Formula	Space group	Method	Density [g/cm³]	Energy above competing phases [meV/atom]	Cohesive energy [eV/atom]
palladium hafnium oxide (PdHf₂O₆)	P4₂/mnm, no. 136	DFT (r2SCAN)	8.63	84	6.36